Calculated properties

HSE06 gives TaPt3Zn2 (P4/mmm) (remark: without LO-TO splitting) a highest-frequency Γ mode without LO–TO splitting of 206 cm^-1.

LDA gives Mg2Pb3S3Se2 (R-3m, No. 166) a hole conductivity effective mass (directional harmonic mean) of 0.232 m_e.

M06-SX gives Si3C (P-4m2, No. 115) a computed band gap of 0.00 eV.

vdW-DF-cx gives ordered HfSe2I1.5Br0.5 (P1, No. 1) (remark: doubtful: it includes the strain energy of another functional's geometry) a formation enthalpy of -1.15 eV atom⁻¹.